Simulation summary

formula, space group, system, theory, remark, surface energy [J/m2]
rhombohedral trinickel diselenide, "R32, rhombohedral", "(10-10)-oriented surface, 6.9 Å film", GGA-PBEsol, -, 1.0
RbNaZnS2, "C2/c, monoclinic", "(1 0 0)-oriented surface, 10.1 Å film", HISS+SOC, doubtful: it includes the strain energy of another functional's geometry, 0.5
Cd2Zn3S3Se2, "Imm2, orthorhombic", "(1 0 0)-oriented surface, 7.9 Å film", r²SCAN+SOC, doubtful: it includes the strain energy of another functional's geometry, 0.4
TiNb, "Pm-3m, cubic", "(1 1 0)-oriented surface, 18.2 Å film", HSE06 hybrid DFT, doubtful: it includes the strain energy of another functional's geometry, 1.9